compound & case & theory & remark & change from spin-orbit coupling in the optical effective mass (undoped host with as many electrons in rigid bands) [%] \\
\hline
Si3Ge (P-4m2) with Sb on 1.56% of the Ge sites (1.9×10²⁰ cm⁻³) & ordered alloy, periodic array of neutral dopants, at the undoped r2SCAN lattice & r2SCAN meta-GGA & the same calculation in HSE06 missed its lab check & 0.0 \\